PET-OMat-S (machine-learned potential) run on rhombohedral Tl4C3 [R-3m, #166] finished: bulk modulus = 63 GPa
LDA run on tetragonal IrMn [P4/mmm, #123], -1.2% biaxial strain in the (001) plane finished: density of states within about 0.4 eV of the Fermi level = 1.044 states/eV per atom, largest spin moment on one atom = 1.255 μB, energy relative to the unstrained cell = 6.490 meV/atom, mean in-plane stress, positive in tension = -6.932 GPa